non-crystalline InGaZnO4, In atom (neighbours O at 2.13, 2.17, 2.19, 2.20 and 2.26 Å; H at 1.97 Å; nearest metal Zn at 3.14 Å; 1.97 Å from the defect) at an O vacancy holding one H (charge +1; as H on metal; the missing O was bonded to 3 In and 1 Ga; nearest metals In at 2.1 Å, In at 2.2 Å, Ga at 2.3 Å, In at 2.3 Å and Ga at 3.3 Å) / HSE06 ΔSCF on r²SCAN geometries (remark: not checked against measurements; a learned potential made the glass; without the cell's charged background, about 0.2 eV higher per unit of positive charge) / In 3d core-level binding energy shift relative to the In average in the defect-free film 0.07 eV